- cubic CsKPdH₆ [F4̄3m]: r²SCAN volume 18 Å³ per atom
- rhombohedral Mg₂Zn₃S₄Te [R3m], (112̄0) surface, 5.9 Å thick: HSE12+SOC E_vac − E_VBM 6.3 eV
- orthorhombic MgZn₂Te₃ [Cmc2₁], (010) surface, 11.4 Å thick: HSE E_vac − E_VBM 5.8 eV
- tetragonal Zr₅RuFe₄ [P4/mmm], (110) surface, 8.9 Å thick: HSE D(E) averaged from about 0.2 eV below to about 0.2 eV above E_F 0.430 states/eV per atom, spin polarization P close to the Fermi level -6.80 %, maximum site-projected spin moment 2.725 μB